| formula | symmetry | method | remark | excess enthalpy over a mechanical mixture of P3̄m1 Sr₃SeTe₂ and P3̄m1 Sr₃STe₂ [meV atom⁻¹] |
|---|---|---|---|---|
| monoclinic Sr₆SeSTe₄ | C2/m, monoclinic | hybrid DFT (HSE06) | doubtful: it includes the strain energy of another functional's geometry | 1.130 |